A Ga atom (neighbours O at 1.81, 1.82, 1.83 and 1.88 Å; nearest metal Ga at 2.97 Å; 2.27 Å from the defect) at an O vacancy holding one H (charge 0; as H on metal; the missing O was bonded to 3 Ga; nearest metals Ga at 1.8 Å, Ga at 1.9 Å, Ga at 2.3 Å, Ga at 2.9 Å and Ga at 3.3 Å) in a-GaZnO (Ga:Zn = 5:1) was studied in HSE06 on r2SCAN geometries (remark: not checked against measurements; a learned potential made the glass; this method's Ga and In couplings were 30 to 70% too small in two measured radicals; the isotropic part lacks core polarization; this form is never the stable one in HSE06), where its Ga-69 isotropic HFCC equals 105 MHz, its gallium-69 principal hyperfine value of least magnitude equals 101 MHz, its intermediate-magnitude principal value of the ⁶⁹Ga hyperfine tensor equals 101 MHz and its ⁶⁹Ga hyperfine coupling A$_{zz}$ (largest-magnitude principal value) equals 113 MHz. Within r2SCAN, a Ga atom (neighbours O at 1.80, 1.82, 1.84 and 1.85 Å; nearest metal Ga at 2.83 Å; 2.65 Å from the defect) at interstitial H (charge 0; as H on metal; nearest metals Ga at 1.8 Å, Ga at 2.2 Å, Ga at 2.6 Å, Ga at 2.8 Å and Ga at 3.4 Å) in Ga$_{2}$O$_{3}$ with an amorphous structure (remark: a learned potential made the glass; this method's Ga and In couplings were 30 to 70% too small in two measured radicals; the isotropic part lacks core polarization; this form is never the stable one in HSE06) is found to have a Ga-69 isotropic HFCC of -18.0 MHz, a gallium-69 principal hyperfine value of least magnitude of -17.7 MHz, an intermediate-magnitude principal value of the ⁶⁹Ga hyperfine tensor of -17.7 MHz and a ⁶⁹Ga hyperfine coupling A$_{zz}$ (largest-magnitude principal value) of -18.6 MHz. Within r2SCAN, a Ga atom (neighbours O at 1.81, 1.81 and 1.84 Å; nearest metal Ga at 2.99 Å; 1.78 Å from the defect) at an O vacancy (charge +1; the missing O was bonded to 2 Ga and 1 Zn; nearest metals Ga at 1.7 Å, Ga at 1.8 Å, Zn at 2.0 Å, In at 3.7 Å and Zn at 3.8 Å) in InGaZnO$_{4}$ with an amorphous structure (remark: not checked against measurements; a learned potential made the glass; this method's Ga and In couplings were 30 to 70% too small in two measured radicals; the isotropic part lacks core polarization; this form is never the stable one in HSE06) is found to have a Ga-69 isotropic HFCC of 760 MHz, a gallium-69 principal hyperfine value of least magnitude of 721 MHz, an intermediate-magnitude principal value of the ⁶⁹Ga hyperfine tensor of 723 MHz and a ⁶⁹Ga hyperfine coupling A$_{zz}$ (largest-magnitude principal value) of 837 MHz. A Ga atom (neighbours O at 1.82, 1.82 and 1.83 Å; nearest metal Zn at 2.84 Å; 1.92 Å from the defect) with the most spin in its sphere at an O vacancy (charge +1; the missing O was bonded to 2 Ga and 1 Zn; nearest metals Ga at 1.8 Å, Ga at 1.9 Å, Zn at 2.7 Å, Ga at 3.5 Å and Zn at 3.6 Å) in amorphous oxide with a metal composition of In:Ga:Zn = 1:3:2 was studied in HSE06 on r2SCAN geometries (remark: not checked against measurements; a learned potential made the glass; this method's Ga and In couplings were 30 to 70% too small in two measured radicals; the isotropic part lacks core polarization; this form is never the stable one in HSE06), where its Ga-69 isotropic HFCC equals 946 MHz, its gallium-69 principal hyperfine value of least magnitude equals 888 MHz, its intermediate-magnitude principal value of the ⁶⁹Ga hyperfine tensor equals 893 MHz and its ⁶⁹Ga hyperfine coupling A$_{zz}$ (largest-magnitude principal value) equals 1057 MHz. A Ga atom (neighbours O at 1.82, 1.86, 1.99 and 2.03 Å; nearest metal Ga at 2.81 Å; 1.82 Å from the defect) at an O vacancy (charge +1; the missing O was bonded to 3 Ga; nearest metals Ga at 1.6 Å, Ga at 1.8 Å, Ga at 2.1 Å, Ga at 3.2 Å and Ga at 3.9 Å) in amorphous In-Ga oxide (In:Ga = 1:5) was studied in r2SCAN (remark: not checked against measurements; a learned potential made the glass; this method's Ga and In couplings were 30 to 70% too small in two measured radicals; the isotropic part lacks core polarization; this form is never the stable one in HSE06), where its Ga-69 isotropic HFCC equals 634 MHz, its gallium-69 principal hyperfine value of least magnitude equals 596 MHz, its intermediate-magnitude principal value of the ⁶⁹Ga hyperfine tensor equals 597 MHz and its ⁶⁹Ga hyperfine coupling A$_{zz}$ (largest-magnitude principal value) equals 709 MHz. Within r2SCAN, a Ga atom (neighbours O at 1.82, 1.84, 1.88 and 1.88 Å; nearest metal Ga at 2.83 Å; 4.14 Å from the defect) at an O vacancy (charge +1; the missing O was bonded to 1 Ga and 2 Zn; nearest metals Ga at 1.8 Å, Zn at 2.1 Å, Zn at 2.3 Å, Zn at 3.2 Å and Ga at 3.4 Å) in a-GaZnO (Ga:Zn = 1:2) (remark: not checked against measurements; a learned potential made the glass; it may ionize in a larger cell; this method's Ga and In couplings were 30 to 70% too small in two measured radicals; the isotropic part lacks core polarization; this form is never the stable one in HSE06) is found to have a Ga-69 isotropic HFCC of 101 MHz, a gallium-69 principal hyperfine value of least magnitude of 99.0 MHz, an intermediate-magnitude principal value of the ⁶⁹Ga hyperfine tensor of 100 MHz and a ⁶⁹Ga hyperfine coupling A$_{zz}$ (largest-magnitude principal value) of 106 MHz. A Ga atom (neighbours O at 1.83, 1.88 and 1.90 Å; H at 1.61 Å; nearest metal Zn at 2.86 Å; 1.61 Å from the defect) at an O vacancy holding one H (charge 0; as H on metal; the missing O was bonded to 2 Ga and 2 Zn; nearest metals Ga at 1.8 Å, Ga at 1.8 Å, Zn at 2.3 Å, Zn at 2.3 Å and Zn at 3.5 Å) in amorphous Ga-Zn oxide (Ga:Zn = 1:1) was studied in LAK on r2SCAN geometries (remark: not checked against measurements; a learned potential made the glass; the isotropic part lacks core polarization; this form is never the stable one in HSE06), where its Ga-69 isotropic HFCC equals -33.2 MHz, its gallium-69 principal hyperfine value of least magnitude equals -18.4 MHz, its intermediate-magnitude principal value of the ⁶⁹Ga hyperfine tensor equals -40.4 MHz and its ⁶⁹Ga hyperfine coupling A$_{zz}$ (largest-magnitude principal value) equals -40.9 MHz. A Ga atom (neighbours O at 1.82, 1.85, 1.86 and 1.89 Å; nearest metal Ga at 3.03 Å; 4.31 Å from the defect) at an O vacancy (charge +1; the missing O was bonded to 2 Ga and 1 Zn; nearest metals Zn at 1.6 Å, Ga at 1.7 Å, Ga at 3.1 Å, Ga at 3.3 Å and Ga at 3.3 Å) in amorphous Ga-Zn oxide (Ga:Zn = 2:1) was studied in HSE06 on r2SCAN geometries (remark: not checked against measurements; a learned potential made the glass; this method's Ga and In couplings were 30 to 70% too small in two measured radicals; the isotropic part lacks core polarization; this form is never the stable one in HSE06), where its Ga-69 isotropic HFCC equals 115 MHz, its gallium-69 principal hyperfine value of least magnitude equals 111 MHz, its intermediate-magnitude principal value of the ⁶⁹Ga hyperfine tensor equals 111 MHz and its ⁶⁹Ga hyperfine coupling A$_{zz}$ (largest-magnitude principal value) equals 124 MHz.